Computed values

With HISS, we obtain for indium on the phosphorus site near the Al$_{2}$O$_{3}$/indium-terminated InP(001) interface (7.8 Å into the InP from interface 2, the lower cation-terminated (001) face of InP against Al2O3, at a site bonded to 4 In, Fermi level at the VBM of InP, against tetragonal In and black P) (remark: one site in one model; includes a wider rearrangement of the stack; its depth differs with its charge; a hybrid's energy for a metal is a doubtful reference; not checked against measurements) an E$_{f}$ (q = +4) of 1.42 eV.
Calculations on a Cl atom (in Cl5W; bonded to W, and to Si of the surface; one of 2 alike) of reacted WCl6 (split into Cl5W (on Co and Si) and Cl (on Si)) on adsorbate-free CoSi$_{2}$(111) cut to expose an intact Si-Co-Si sandwich layer (coverage = 0.91/nm2) with RPBE ΔSCF on r2SCAN+rVV10 geometries (remark: its lab check passed, but had no case like this; other products may be lower) yield a Cl 2p3/2 BE (vs. E$_{F}$, one-point calibration to experiment) of 198.97 eV.
Calculations on randomly placed Zr atoms on Si sites in NiSi (space group No. 62) (concentration 12% on the silicon sublattice, 6.2 per 100 sites overall, frozen ions, orientationally averaged) with LDA + Kubo-Greenwood on PBEsol geometries (remark: many defects may have changed form on relaxing; a cell changed shape, which a film might not allow) yield a ρ$_{res}$ of 161 micro-ohm cm and a residual electrical resistivity normalized by defect concentration of 26 μΩ cm per % of sites.
With r2SCAN on r2SCAN+rVV10 geometries, we obtain for a C atom (bonded to 3 H and S) of intact adsorbed MeSH on fluorinated m-HfO$_{2}$(-111) slab with 18.3 F atoms per nm² of surface (coverage = 0.76/nm2) (remark: the surface is metastable, as it has a lower form; a bond of the surface opens) a ground-state Bader charge of C of -0.11 e, a C Bader charge (core-hole state, incl. hole charge) of -1.12 e and a number of electrons gained by the adsorbate on core-hole formation from Bader analysis, which overestimates the charge transfer of 0.12.
With DFT (r2SCAN), we obtain for a Ga atom (bonded to 4 O at 1.86 to 1.92 Å) in amorphous Ga-Zn oxide (Ga:Zn = 1:2) (defect-free, quenched sample 4) (remark: such values missed their lab check; a learned potential made the glass) a C_Q(⁷¹Ga) of 22.8 MHz and an asymmetry η$_{Q}$ of the quadrupole coupling tensor of 0.48.
With harmonic transition-state theory on r2SCAN+rVV10//rev-vdW-DF2, we obtain for the reaction Mo((CH3)3CN)2* → Mo((CH3)3CN)* + (CH3)3CN* on Si-terminated Mo5Si3(110) (remark: the same calculation in rev-vdW-DF2 missed its lab check on barriers; no saddle, as the path falls straight to the products) a lg(k$_{fwd}$/s⁻¹) at 200 °C of 12.6, a lg(k$_{fwd}$/s⁻¹) at 300 °C of 12.5, a lg(k$_{fwd}$/s⁻¹) at 400 °C of 12.4 and a 300 °C reverse rate constant per site at unit coverages, log10(k/s⁻¹) of 10.1.
Calculations on the etch step (*N)(*O)2Si(NH2) + HF(g) + H2O(g) → (*N)(*O)SiF(NH2) + *OH + H2O(g) (HF breaking the Si-O back bond, with H2O as the proton's relay) on non-crystalline Si$_{2}$N$_{2}$O with functional groups at areal densities of 1.7 nm⁻² (NH$_{2}$), 3.4 nm⁻² (OH) and 3.4 nm⁻² (NH) (attack on the 1.63 Å bond of the Si with pre-reaction bonds to O (1.63, 1.64 Å) and N (1.71, 1.72 Å), in a cell of 1.18 nm²) with HSE06-D3(BJ)//r2SCAN+rVV10 (remark: r2SCAN+rVV10 missed its lab check on barriers; a better way to the gas may need less; a higher saddle may lie on the way; a lower path may exist; its edge-sharing tetrahedra may be unusually reactive; one patch of a glass that a learned potential made; one site of one small amorphous model; the surface is metastable, as it has a lower form) yield an overall reaction barrier, taken as the greatest climb from any state to a later one on the energy profile including desorption of 1.39 eV.
Calculations on an O atom (bonded to C, and to Zr of the surface) of intact adsorbed butanal on (-111)-oriented monoclinic ZrO$_{2}$ after surface hydroxylation (4.5 × 10¹⁴ OH/cm² in bridging sites) (coverage = 0.75/nm2) with r2SCAN+rVV10 (remark: a bond of the surface opens) yield an oxygen–carbon bond length of 1.36 Å, an O(adsorbate)-Zr(surface) bond distance of 2.05 Å and a vertical distance above the highest heavy atom of the adsorbate-free surface of 0.4 Å.
Calculations on a vanadium-for-silicon substitution next to an arsenic-for-silicon substitution in 4H-SiC (space group No. 186) (at the h site of Si and the k site of Si, spin moment 1 μB in charge state +1 and 2 μB in charge state 0) with DFT (r2SCAN) (remark: this method missed its lab check) yield an ε(+1/0) − E$_{v}$ of 1.33 eV and a donor ionization energy (+1/0) of 1.28 eV.
Calculations on one N2 molecule in SiOₓ glass (x = 1.5, simulated as Si$_{44}$O$_{66}$) with transition-state theory on r2SCAN on r2SCAN+rVV10 geometries (remark: not checked against measurements; the glass is a bond-switching model; uncertain by an order of magnitude or more; a real film may be far more permeable; in some cells the top is approximate, as no saddle converged) yield a median log10 gas permeability over 5 cells (mol·m⁻¹·s⁻¹·Pa⁻¹, dilute limit, 25 °C) of -36.6, a median log10 gas permeability over 5 cells (mol·m⁻¹·s⁻¹·Pa⁻¹, dilute limit, 200 °C) of -28.8, a median log10 gas permeability over 5 cells (mol·m⁻¹·s⁻¹·Pa⁻¹, dilute limit, 400 °C) of -24.7 and a median log10 gas permeability over 5 cells (mol·m⁻¹·s⁻¹·Pa⁻¹, dilute limit, 900 °C) of -20.6.
Calculations on an In atom (bonded to 6 O; 3.33 Å from the defect) at an O vacancy with one H 4.6 Å away (charge +1; as H on metal; the missing O was bonded to 1 In and 3 Zn; the metals nearest to the vacant site are Zn at 1.9 Å, Zn at 2.3 Å, In at 2.6 Å, Zn at 2.9 Å and Ga at 3.2 Å) in melt-quenched amorphous InGaZnO$_{4}$ (quench rate 270 K/ps) with LAK on r2SCAN geometries (remark: such values missed their lab check, which had only other elements; a learned potential made the glass; includes a lasting rearrangement of the glass) yield a nuclear quadrupole interaction constant C_Q(¹¹⁵In) of 274 MHz.
With HISS, we obtain for C on Al's site in wurtzite AlN (space group P63mc) (net spin 1 μB at charge -2 and 0 μB at charge -3, in a metastable form at charge -3) (remark: it has rearranged away from the named sites; one charge is never the lowest (negative U); one vibration describes it poorly; such barriers missed their lab check, and real ones can be far lower) a ΔE$_{b}$ for electron capture, q = -2 (classical, from potential energy curves along the configuration coordinate) of 0.90 eV, a Marcus barrier for electron capture in charge state -2 of 0.08 eV and a non-radiative hole-capture barrier by Marcus theory, starting from charge state -3 of 2.11 eV.
Calculations on an O atom (bonded to 4 In at 2.08 to 2.33 Å) in amorphous In-Zn oxide (In:Zn = 5:1) (defect-free, quenched sample 4) with HSE06 on r2SCAN geometries (remark: such values missed their lab check; a learned potential made the glass) yield a NQCC C_Q for ¹⁷O of 2.00 MHz.
Calculations on Br$_\text{i}$ migration in HfN (space group No. 225) (Br on the N sublattice in equilibrium, displaced N ejected, ambient 1 bar HBr plus 1 bar H$_{2}$, dilute-limit, compound formation neglected) with r2SCAN+rVV10 + harmonic transition-state theory on rescaled r2SCAN geometries and vibrations (remark: not checked against measurements; the small cell strains the interstitial, raising its energy; the small cell strains the saddle, raising its energy) yield a log10 permeability in atoms/(m·s) at 100 °C of -163.8, a log10 permeability in atoms/(m·s) at 400 °C of -83.4 and a log10 permeability in atoms/(m·s) at 800 °C of -46.0.
Calculations on an O atom (bonded to 1 Ga and 2 Zn; 3.06 Å from the defect) at an O vacancy holding one H (charge +1; as H on metal; the missing O was bonded to 2 Ga and 1 Zn; nearest metals Zn at 1.9 Å, Ga at 2.0 Å, Ga at 2.5 Å, Ga at 3.1 Å and Ga at 3.2 Å) in amorphous gallium-zinc oxide (2:1 Ga:Zn) with HSE06 on r2SCAN geometries (remark: such values missed their lab check; a learned potential made the glass) yield a NQCC C_Q for ¹⁷O of 5.68 MHz.
With optB88-vdW//rev-vdW-DF2, we obtain for SiH$_{3}$ on Si-terminated IrSi(011) (cell axes b < a < c) pre-covered with 7.6 Si/nm² (in-plane cell area 1.57 nm²) (remark: the same calculation in rev-vdW-DF2 missed its lab check on clean surfaces) a formation energy w.r.t. SiH$_{4}$(g) + H$_{2}$(g) of -0.72 eV.